Q: What does r2SCAN+rVV10 give for a shorted capacitor of tetragonal (P4mm) BaTiO3 (001) on SrO-ended SrRuO3(001) and under Pd(001) (17 cation planes thick, ending in TiO2, cubic perovskite SrRuO3 and fcc Pd strained to fit the film, abrupt single-domain model) (remark: not checked against measurements)?
A: The lower principal strain of the bottom electrode to fit the film (positive if tensile) is 1.2 %, the higher principal strain of the bottom electrode to fit the film (positive if tensile) is 1.2 %, the lower principal strain of the top electrode to fit the film (positive if tensile) is 1.7 % and the higher principal strain of the top electrode to fit the film (positive if tensile) is 1.7 %.

Q: What does r2SCAN+rVV10 give for a shorted capacitor of polar (Pca21) Hf0.5Zr0.5O2 (001) on Ti-ended TiN(111) and under Pd(111) (8 cation planes thick, ordered alloy, rock-salt TiN and fcc Pd strained to fit the film, abrupt single-domain model, polarization counted from cubic fluorite) (remark: not checked against measurements)?
A: The lower principal strain of the bottom electrode to fit the film (positive if tensile) is 1.2 %, the higher principal strain of the bottom electrode to fit the film (positive if tensile) is 1.4 %, the lower principal strain of the top electrode to fit the film (positive if tensile) is -4.9 % and the higher principal strain of the top electrode to fit the film (positive if tensile) is 5.4 %.